First-principles data

the dissociation step *CHCCHC → *CCHC + *CH on O/Ir(111) with 5.8 O atoms per nm² already on the surface (1.03 nm² of surface per periodic cell) was studied in harmonic transition-state theory on rev-vdW-DF2 (remark: this method missed its lab check on clean surfaces' barriers; the barrier may be too high, as the path starts above the reactants' lowest state; the layer rearranges into a higher form than its reference, and a lower one may exist), where its log10 of the forward rate constant in s⁻¹ at 200 °C equals -4.5, its log10 of the forward rate constant in s⁻¹ at 300 °C equals -1.5, its log10 of the forward rate constant in s⁻¹ at 400 °C equals 0.6 and its log10 of the backward rate constant in site⁻¹ s⁻¹ at 300 °C and unit coverages equals -1.1. Within harmonic transition-state theory on rev-vdW-DF2, the conversion of surface-bound HCOOH to surface-bound HCOO and one H adatom on Rh(211) with acac preadsorbed at an areal density of 1.7 nm⁻² (1.78 nm² cell, acac: acetylacetonate) (remark: this method missed its lab check on clean surfaces' barriers) is found to have a log10 of the forward rate constant in s⁻¹ at 200 °C of 11.5, a log10 of the forward rate constant in s⁻¹ at 300 °C of 11.7, a log10 of the forward rate constant in s⁻¹ at 400 °C of 11.9 and a log10 of the backward rate constant in site⁻¹ s⁻¹ at 300 °C and unit coverages of 3.4. Within harmonic transition-state theory on RPBE//rev-vdW-DF2, dmap dissociation from adsorbed AlH(dmap) on Al-terminated NiAl(100) (dmap: 1-dimethylamino-2-propoxide) is found to have a log10 of the forward rate constant in s⁻¹ at 200 °C of -1.9, a log10 of the forward rate constant in s⁻¹ at 300 °C of 0.7, a log10 of the forward rate constant in s⁻¹ at 400 °C of 2.5 and a log10 of the backward rate constant in site⁻¹ s⁻¹ at 300 °C and unit coverages of -0.1. Within harmonic transition-state theory on RPBE//rev-vdW-DF2, CH3CH2OH(ads) → CH2CH2OH(ads) + H(ads) on Ru(0001) with 1.3 nm⁻² of preadsorbed 2,3-dimethylbutadiene (1.59 nm² cell, dmbd: 2,3-dimethylbutadiene) (remark: the reactant is unbound in this method, so this means little) is found to have a log10 of the forward rate constant in s⁻¹ at 200 °C of 3.3, a log10 of the forward rate constant in s⁻¹ at 300 °C of 4.8 and a log10 of the forward rate constant in s⁻¹ at 400 °C of 5.9. Within harmonic transition-state theory on rev-vdW-DF2, the reaction HfH(cyclo[CCHCHCHCH])Cp(NH)* → Hf(cyclo[CCHCHCHCH])Cp(NH)* + H* on Hf/N-terminated HfN(100) (remark: this method missed its lab check on barriers) is found to have a log10 of the forward rate constant in s⁻¹ at 200 °C of 6.4, a log10 of the forward rate constant in s⁻¹ at 300 °C of 7.5, a log10 of the forward rate constant in s⁻¹ at 400 °C of 8.3 and a log10 of the backward rate constant in site⁻¹ s⁻¹ at 300 °C and unit coverages of 10.4. the reaction HCHO* → CH2* + O* on Al/Cu-terminated η2-CuAl(001) (axes b < c < a) was studied in harmonic transition-state theory on optB88-vdW//rev-vdW-DF2 (remark: the same calculation in rev-vdW-DF2 missed its lab check on barriers), where its log10 of the forward rate constant in s⁻¹ at 200 °C equals 4.8, its log10 of the forward rate constant in s⁻¹ at 300 °C equals 6.3, its log10 of the forward rate constant in s⁻¹ at 400 °C equals 7.3, its log10 of the backward rate constant in site⁻¹ s⁻¹ at 300 °C and unit coverages equals -2.1 and its log10 of the reactive sticking probability at 300 °C equals 0.0. Within harmonic transition-state theory on rev-vdW-DF2, the reaction AlH(Cp)* → AlH* + (Cp)* on Al/Cu-terminated θ-CuAl2(101) (remark: this method missed its lab check on barriers; DFT didn't follow the whole path) is found to have a log10 of the forward rate constant in s⁻¹ at 200 °C of 5.5, a log10 of the forward rate constant in s⁻¹ at 300 °C of 6.6, a log10 of the forward rate constant in s⁻¹ at 400 °C of 7.4 and a log10 of the backward rate constant in site⁻¹ s⁻¹ at 300 °C and unit coverages of 8.3. Within harmonic transition-state theory on optB88-vdW//rev-vdW-DF2, the reaction CH3CH(CH3)NCCH3* → CH3C(CH3)NCCH3* + H* on Al-terminated Ni2Al3(10-11) (remark: the same calculation in rev-vdW-DF2 missed its lab check on barriers) is found to have a log10 of the forward rate constant in s⁻¹ at 200 °C of 2.1, a log10 of the forward rate constant in s⁻¹ at 300 °C of 4.1, a log10 of the forward rate constant in s⁻¹ at 400 °C of 5.5 and a log10 of the backward rate constant in site⁻¹ s⁻¹ at 300 °C and unit coverages of 5.3. Si2Cl6* decomposition to SiCl2SiCl3* + Cl* over Co/Si-terminated CoSi(100) with 13.7 atoms/nm² of predeposited silicon (1.17 nm² of surface per periodic cell) was studied in harmonic transition-state theory on r2SCAN+rVV10//rev-vdW-DF2 (remark: the same calculation in rev-vdW-DF2 missed its lab check on clean surfaces' barriers; the slab's lower magnetic state isn't used; may be too fast, as any rise to the separated fragments isn't counted), where its log10 of the forward rate constant in s⁻¹ at 200 °C equals 7.2, its log10 of the forward rate constant in s⁻¹ at 300 °C equals 8.1, its log10 of the forward rate constant in s⁻¹ at 400 °C equals 8.7 and its log10 of the reactive sticking probability at 300 °C equals -3.9. Within harmonic transition-state theory on rev-vdW-DF2, the reaction Ru(acac)2(CO)2* → Ru(acac)2(CO)* + CO* on Al-terminated RuAl(100) precovered with 22.3 Ru per nm² (1.61 nm² cell, acac: acetylacetonate) (remark: this method missed its lab check on clean surfaces' barriers; the program warned about an electronic state; the search may have missed a lower arrangement of the layer; may be too fast, as any rise to the separated fragments isn't counted) is found to have a log10 of the forward rate constant in s⁻¹ at 200 °C of 1.3, a log10 of the forward rate constant in s⁻¹ at 300 °C of 3.5, a log10 of the forward rate constant in s⁻¹ at 400 °C of 5.1 and a log10 of the reactive sticking probability at 300 °C of 0.0. the conversion of surface-bound HCOOH to surface-bound CHOH and one O adatom on Mo(321) with acac preadsorbed at an areal density of 1.8 nm⁻² (1.67 nm² cell, acac: acetylacetonate) was studied in harmonic transition-state theory on RPBE//rev-vdW-DF2 (remark: the layer has a lower arrangement that the search missed), where its log10 of the forward rate constant in s⁻¹ at 200 °C equals 3.1, its log10 of the forward rate constant in s⁻¹ at 300 °C equals 4.8, its log10 of the forward rate constant in s⁻¹ at 400 °C equals 6.0 and its log10 of the backward rate constant in site⁻¹ s⁻¹ at 300 °C and unit coverages equals -4.6. Within harmonic transition-state theory on rev-vdW-DF2, the splitting of adsorbed SiH4 into adsorbed SiH3 and one hydrogen adatom on the silicon-terminated (210) face of HfSi (axis lengths b < c < a) (remark: this method missed its lab check on barriers) is found to have a log10 of the forward rate constant in s⁻¹ at 200 °C of 11.7, a log10 of the forward rate constant in s⁻¹ at 300 °C of 11.9, a log10 of the forward rate constant in s⁻¹ at 400 °C of 12.1, a log10 of the backward rate constant in site⁻¹ s⁻¹ at 300 °C and unit coverages of 11.3 and a log10 of the reactive sticking probability at 300 °C of 0.0. the decomposition of adsorbed SiCl2 to adsorbed SiCl and adsorbed Cl on silicon-terminated Mo3Si(110) with 14.8 preadsorbed silicon atoms per square nanometer (1.35 nm² of surface per periodic cell) was studied in harmonic transition-state theory on r2SCAN+rVV10//rev-vdW-DF2 (remark: the same calculation in rev-vdW-DF2 missed its lab check on clean surfaces' barriers; an adsorbed state may be short-lived; the layer has a lower arrangement that the search missed), where its log10 of the forward rate constant in s⁻¹ at 200 °C equals 7.4, its log10 of the forward rate constant in s⁻¹ at 300 °C equals 8.2 and its log10 of the forward rate constant in s⁻¹ at 400 °C equals 8.9. Within harmonic transition-state theory on RPBE//rev-vdW-DF2, dissociation of adsorbed Ta(N(CH3)2)4(NH2) into adsorbed Ta(N(CH3)2)3(NH2) and adsorbed N(CH3)2 on N-terminated ε-TaN(10-11) is found to have a log10 of the forward rate constant in s⁻¹ at 200 °C of 11.0, a log10 of the forward rate constant in s⁻¹ at 300 °C of 11.2, a log10 of the forward rate constant in s⁻¹ at 400 °C of 11.4 and a log10 of the backward rate constant in site⁻¹ s⁻¹ at 300 °C and unit coverages of -10.7. the decomposition of adsorbed SiH2Cl2 to adsorbed SiH2Cl and adsorbed Cl on silicon-terminated NiSi2(111) with 15.6 preadsorbed silicon atoms per square nanometer (1.15 nm² of surface per periodic cell) was studied in harmonic transition-state theory on r2SCAN+rVV10//rev-vdW-DF2 (remark: the same calculation in rev-vdW-DF2 missed its lab check on clean surfaces' barriers), where its log10 of the forward rate constant in s⁻¹ at 200 °C equals 5.5, its log10 of the forward rate constant in s⁻¹ at 300 °C equals 6.6, its log10 of the forward rate constant in s⁻¹ at 400 °C equals 7.5 and its log10 of the reactive sticking probability at 300 °C equals -6.5. Within harmonic transition-state theory on RPBE//rev-vdW-DF2, HCl_ads → Cl_ads + H_ads on Ti5Si3(0001), Si/Ti-terminated (remark: the program warned about an electronic state; the saddle is mainly another motion than the bond's breaking) is found to have a log10 of the forward rate constant in s⁻¹ at 200 °C of 12.8, a log10 of the forward rate constant in s⁻¹ at 300 °C of 12.8, a log10 of the forward rate constant in s⁻¹ at 400 °C of 12.8, a log10 of the backward rate constant in site⁻¹ s⁻¹ at 300 °C and unit coverages of -14.9 and a log10 of the reactive sticking probability at 300 °C of -1.2.